Compound & Space group & Case & Theory & Remark & Result \\
\hline
SiO$_2$ (amorphous, dried, strained and exposed Si, free OH: 1.4/nm²) & - & N atom (bonded to 2 N) of intact adsorbed benzotriazole, θ = 0.69 nm⁻² & r2SCAN ΔSCF on r2SCAN+rVV10 geometries & not checked against measurements; one small patch, and a learned potential made the glass; the surface is metastable, as it has a lower form; less sure, as electrons probably drifted into a level that the hole pulls down & core-level N 1s binding-energy shift (relative to N bonded to 2 N in gaseous benzotriazole) 1.67 eV; final-state (screening) part of the N 1s shift (relative to N bonded to 2 N in gaseous benzotriazole) -0.93 eV \\
wurtzite aluminium nitride & P6$_3$mc & Si$_\text{Al}$ center, charge -1, atom: N with 1 Si at 1.80 Å and 3 Al at 1.86 to 1.98 Å, 1.8 Å from the defect & HSE06 ΔSCF on r2SCAN geometries & such values missed their lab check & N 1s core-level shift relative to the perfect crystal -0.61 eV \\
bare, unpassivated ($\bar{1}$11) surface of the monoclinic polymorph of HfO$_2$ & - & N atom (bonded to 2 C and Hf, and to Hf of the surface; N-C 1.47 Å, N-Hf 2.28 Å, N-surface Hf 2.29 Å) of intact adsorbed HfCp(NMe2)3, θ = 0.76 nm⁻² & PBEsol ΔSCF on r2SCAN+rVV10 geometries & not checked against measurements & ΔBE(N 1s) vs. N bonded to 2 C and 1 Hf in HfCp(NMe2)3(g) -0.03 eV \\
disilicon dinitride oxide (Si$_2$N$_2$O) & Cmc2$_1$ & O$_\text{N}$–N$_\text{O}$, charge -2, atom: N with 3 Si at 1.68 to 1.79 Å, 2.3 Å from the defect & r2SCAN ΔSCF & such values missed their lab check & N 1s core-level shift relative to the perfect crystal -2.28 eV; initial-state component of the nitrogen 1s XPS chemical shift, referenced to the defect-free host -2.11 eV; final-state contribution to the N 1s core-level shift relative to the perfect crystal -0.17 eV \\
bare Ru(0001) & - & N atom (in C8H24N4Ta; bonded to 2 C and Ta, and to Ru of the surface; N-C 1.46 to 1.47 Å, N-Ta 2.08 Å, N-surface Ru 2.25 Å) of reacted Ta(NMe2)5 (split into C8H24N4Ta (on Ru) and C2H6N (on Ru)), coverage 0.99 per nm² & r2SCAN ΔSCF on r2SCAN+rVV10 geometries & not checked against measurements; other products may be lower & N 1s core-level shift (CLS) referenced to the average of the distinct N sites bonded to 2 C and Ta in a free Ta(NMe2)5 molecule, with the adsorbate-free substrate's work function added 1.13 eV; initial-state part of the N 1s shift (relative to N bonded to 2 C and Ta in gaseous Ta(NMe2)5, the mean over its unlike such atoms, after adding the adsorbate-free surface's work function) 3.28 eV; final-state (screening) part of the N 1s shift (relative to N bonded to 2 C and Ta in gaseous Ta(NMe2)5, the mean over its unlike such atoms, after adding the adsorbate-free surface's work function) -2.15 eV \\
hydroxylated wurtzite ZnO(0001), with 5.6 bridging OH per nm² & - & N atom (in C6H18N3Zr; bonded to 2 C and Zr) of the adsorbed product of the step O-H* + Zr(NMe2)4 → O-Zr(NMe2)3* + HNMe2, coverage 0.92 per nm² & r2SCAN ΔSCF on r2SCAN+rVV10 geometries & not checked against measurements; the slab has an unscreened polarization field; the product may have lower forms & N 1s binding energy shift with respect to N bound to 2 C and one Zr in gas-phase TDMAZr -1.83 eV; initial-state component of the N 1s chemical shift with respect to nitrogen bonded to 2 C and one Zr in gaseous tetrakis(dimethylamino)zirconium -0.96 eV; final-state (screening) part of the N 1s shift (relative to N bonded to 2 C and Zr in gaseous Zr(NMe2)4) -0.87 eV \\
beta-trisilicon tetranitride & - & Si$_\text{N}$–Si$_\text{N}$, charge 0, on the N site with 3 Si at 1.73 Å, atom: N with 3 Si at 1.76 Å, 3.1 Å from the defect & PBEsol ΔSCF on r2SCAN geometries & such values missed their lab check & N 1s binding energy shift with respect to the corresponding site in the pristine bulk 0.32 eV; N 1s core-level binding energy shift relative to the average over N sites in the perfect crystal 0.04 eV \\
Si$_3$N$_4$ on the polar planes of Al$_{0.25}$Ga$_{0.75}$N & - & N atom (bonded to 1 Si at 1.84 Å, 1 Al at 1.91 Å and 2 Ga at 1.98 to 2.06 Å; 5.1 Å from the defect's centre; 0.7 Å into the Al0.25Ga0.75N from the interface at the N face (000-1) of Al0.25Ga0.75N) at an N vacancy (charge +2; spin moment 1 μB; 1.8 Å into the amorphous Si3N4 from the interface at the N face (000-1) of Al0.25Ga0.75N) in a stack & r2SCAN ΔSCF on HSE06 geometries & atoms' shifts narrowly missed their lab check; one small model of the interface; the mean of any spin-split line; not converged with the cell's size & defect-induced shift in the N 1s binding energy of the same atom 2.37 eV \\
pristine tungsten (110) substrate & - & N atom (in C5H16NSi2; bonded to H and 2 Si, and to W of the surface) of reacted SiMe3(NHSiMe3) (split into C5H16NSi2 (on W) and CH3 (on W)), θ = 0.88 nm⁻² & r2SCAN ΔSCF on r2SCAN+rVV10 geometries & not checked against measurements; other products may be lower & core-level N 1s binding-energy shift (relative to N bonded to H and 2 Si in gaseous SiMe3(NHSiMe3), after adding the adsorbate-free surface's work function) 0.06 eV; initial-state part of the N 1s shift (relative to N bonded to H and 2 Si in gaseous SiMe3(NHSiMe3), after adding the adsorbate-free surface's work function) 2.61 eV; final-state (screening) part of the N 1s shift (relative to N bonded to H and 2 Si in gaseous SiMe3(NHSiMe3), after adding the adsorbate-free surface's work function) -2.55 eV \\
bare amorphous InGaZnO4 & - & N atom (bonded to 2 C and Ta; one of 3 alike) of intact adsorbed Ta(NMe2)5, coverage 0.86 per nm² & r2SCAN ΔSCF on r2SCAN+rVV10 geometries & not checked against measurements; one small patch, and a learned potential made the glass; partly dissociated, with a bond stretched by over 18%; at best metastable, as a reacted form is lower; a bond of the surface opens & core-level N 1s binding-energy shift (relative to N bonded to 2 C and Ta in gaseous Ta(NMe2)5, 1.45, 1.45 and 2.04 Å from its heavy neighbours) 0.68 eV; initial-state part of the N 1s shift (relative to N bonded to 2 C and Ta in gaseous Ta(NMe2)5, 1.45, 1.45 and 2.04 Å from its heavy neighbours) 1.59 eV; final-state (screening) part of the N 1s shift (relative to N bonded to 2 C and Ta in gaseous Ta(NMe2)5, 1.45, 1.45 and 2.04 Å from its heavy neighbours) -0.91 eV \\
pristine molybdenum (110) substrate & - & N atom (bonded to N, and to 3 Mo of the surface; one of 2 alike) of intact adsorbed N2, θ = 0.89 nm⁻² & RPBE ΔSCF on r2SCAN+rVV10 geometries & not checked against measurements & N 1s BE shift vs. N bound to N in N$_2$(g), with the adsorbate-free surface's work function added -6.82 eV \\
wurtzite gallium(III) nitride & - & Ga$_\text{i}$–B$_\text{Ga}$, charge +1, atom: N with 1 B at 1.27 Å and 3 Ga at 2.05 to 2.08 Å, 1.3 Å from the defect & r2SCAN ΔSCF & such values missed their lab check & N 1s core-level shift relative to the perfect crystal 1.52 eV; initial-state component of the nitrogen 1s XPS chemical shift, referenced to the defect-free host 1.07 eV; final-state contribution to the N 1s core-level shift relative to the perfect crystal 0.45 eV \\
amorphous Al2O3 with 7.2 F per nm² & - & N atom (bonded to 2 C and Si, and to Al of the surface) of intact adsorbed SiH(NMe2)3, coverage 0.90 per nm² & PBEsol ΔSCF on r2SCAN+rVV10 geometries & not checked against measurements; one small patch, and a learned potential made the glass; the surface is metastable, as it has a lower form & E$_B$(N 1s) − E$_B$(N 1s, N bonded to 2 C and Si in gas-phase SiH(NMe2)3) 2.14 eV \\
dimerized Si(100) (2×1) with a monolayer of F, one on each dimer atom & - & N atom (bonded to 2 H and N; donating an H bond to F) of intact adsorbed N2H4, θ = 0.85 nm⁻² & r2SCAN ΔSCF on r2SCAN+rVV10 geometries & not checked against measurements & N 1s CLS vs. the N site with 2 H and one N as bonded neighbors in gas-phase N$_2$H$_4$ 0.44 eV; initial-state contribution to the N 1s core-level shift relative to N bonded to 2 H and N in gas-phase N$_2$H$_4$ 2.73 eV; core-hole screening contribution to the N 1s binding energy shift with respect to N bound to 2 H and another N in gaseous N$_2$H$_4$ -2.29 eV \\
cubic boron nitride & - & O$_\text{N}$–C$_\text{B}$, charge 0, atom: N with 1 C at 1.46 Å and 3 B at 1.54 to 1.58 Å, 1.5 Å from the defect & PBEsol ΔSCF on r2SCAN geometries & such values missed their lab check & N 1s core-level shift relative to the perfect crystal 0.75 eV \\
pristine iridium (111) substrate & - & N atom (in CH3N; bonded to C, and to 3 Ir of the surface) of the adsorbed product of the step NMe2* → NMe* + CH3* (earlier: NMe2 is adsorbed alone), θ = 0.98 nm⁻² & r2SCAN ΔSCF on r2SCAN+rVV10 geometries & not checked against measurements; the product may have lower forms & core-level N 1s binding-energy shift (relative to N bonded to H and 2 C in gaseous HNMe2, after adding the adsorbate-free surface's work function) -1.13 eV; initial-state part of the N 1s shift (relative to N bonded to H and 2 C in gaseous HNMe2, after adding the adsorbate-free surface's work function) 3.65 eV; final-state (screening) part of the N 1s shift (relative to N bonded to H and 2 C in gaseous HNMe2, after adding the adsorbate-free surface's work function) -4.78 eV \\